Compound & Symmetry & System & Method & Remark & Isotropic component of the tin-119 hyperfine tensor [MHz] & Axial hyperfine parameter b(¹¹⁹Sn) in A∥ = a + 2b [MHz] \\
\hline
rutile O$_{2}$Sn & P4$_{2}$/mnm, #136 & vacancy–H complex (v$_{\mathrm{Sn}}$–H$_{\mathrm{i}}$), charge -2, spin 1/2, about C1 symmetry, nucleus: Sn with 6 O at 2.02 to 2.07 Å, 2.07 Å from the atom with the most spin & DD-PBE0 on HSE06 geometries & the isotropic part lacks core polarization & 231 & 5.42 \\